DFT results

MS2 predicts that L12 Ni₃Fe [Pm-3m] (remark: doubtful: it includes the strain energy of another functional's geometry) has a formation energy of -0.08 eV atom⁻¹.
SevenNet-l3i5 (machine-learned potential) predicts that Hg₄Se₃Te [P3m1] has a formation energy of -0.19 eV atom⁻¹.
PBE gives InAlO₃ [R3c] (remark: doubtful: it includes the strain energy of another functional's geometry) a formation energy of -2.18 eV atom⁻¹.
PBEsol gives PbGeTi₂O₆ [P4/mmm] a formation energy of -2.24 eV atom⁻¹.
PBE gives TiNbN₂ [Imma] a formation energy of -1.34 eV atom⁻¹.
MACE-MPA-0 (machine-learned potential) gives Pb₂Si₃C₃Sn₂ [R3m] a formation energy of 0.59 eV atom⁻¹.
LDA gives PbSnCTe [R3m] a formation energy of 0.53 eV atom⁻¹.
LDA predicts that MgAlLuO4 [I4mm] has a formation energy of -2.74 eV atom⁻¹.
r2SCAN gives AgCu3O2 [R-3m] a formation energy of -0.41 eV atom⁻¹.
r2SCAN gives lanthanum niobate [P-4m2] a formation energy of -3.12 eV atom⁻¹.
PBE gives Y₂FeAl₃ [R-3m] a formation energy of -0.42 eV atom⁻¹.
PBE predicts that hafnium germanate [I-4m2] (remark: doubtful: it includes the strain energy of another functional's geometry) has a formation energy of -2.41 eV atom⁻¹.
Experimentally, Al2Cu (I4/mcm) has a formation enthalpy of -9.75 kcal/mol (298 K). PET-OMat-S (machine-learned potential) gives fluorite-type Al2Cu [Fm-3m] a formation energy of -0.19 eV atom⁻¹.
PBE+U predicts that Li4VO4 [Cmcm] has a formation energy of -2.37 eV atom⁻¹.
PET-OMat-S (machine-learned potential) gives Mn2CoNi [Pmmm] a formation energy of 0.00 eV atom⁻¹.
MACE-MPA-0 (machine-learned potential) gives CuAgBrI [R3m] a formation energy of -0.39 eV atom⁻¹.